| Compound | Space group | Functional | Remark | Debye temperature ΘD from the average sound velocity [K] |
|---|---|---|---|---|
| ScInPbCl6 (scandium indium lead chloride) | #149 | DFT (LDA) | doubtful: it relaxed to a cell whose proportions differ from the given one's by over 8% | 130.1 |
| LiCdPO4 | I-4 | DFT-PBEsol | - | 327.6 |
| Ta5Mo | Cmmm | PET-OMat-S (machine-learned potential) | - | 202.8 |
| BiFeB2O6 | R-3 | DFT-PBEsol | not the ground state | 488.7 |
| CrB-type SrSi | - | PET-OMAD-S (machine-learned potential) | - | 308.6 |
| In3AsO4 | #173 | DFT-r2SCAN | - | 190.4 |
| BaMo2O4 (barium molybdenum oxide) | #63 | PET-OMat-S (machine-learned potential) | doubtful: it relaxed to a cell whose proportions differ from the given one's by over 8% | 412.9 |
| AuCu2Sn | Amm2 | DFT-PBEsol | - | 190.7 |